Computed values

Calculations on orthorhombic O₄Ti₂Tl [Immm] with r²SCAN+rVV10 (remark: the magnetic order is undecided) yield a magnetic moment per atom of 0.0 μB/atom.

Calculations on trigonal Li₇PS₂ [P3m1] with PBE yield a magnetic moment per atom of 0.0 μB/atom.

With r²SCAN+rVV10, we obtain for tetragonal Ca₃H₄Pb₇Tl₂ [P4/mmm] a transport spin polarization (negative if minority spins dominate) of 0.0 %, an RMS Fermi velocity v_F,rms of 8.73 10⁵ m/s, a lowest Drude plasma frequency in any crystal direction of 1.12 eV, a ρλ of 19.8 10⁻¹⁶ Ω m², a ρ_0λ along the optimal transport axis of 13.5 10⁻¹⁶ Ω m² and a ρ × λ (worst-case axis) of 256.4 10⁻¹⁶ Ω m².

With r2SCAN, we obtain for monoclinic GaNb₂V₃ [Cm] a transport spin polarization (negative if minority spins dominate) of 0.0 %, a lowest Drude plasma frequency in any crystal direction of 1.66 eV, a free-carrier plasma frequency along the direction where it is highest of 2.11 eV, a ρλ of 24.5 10⁻¹⁶ Ω m², a ρ_0λ along the optimal transport axis of 19.9 10⁻¹⁶ Ω m² and a ρ × λ (worst-case axis) of 28.4 10⁻¹⁶ Ω m².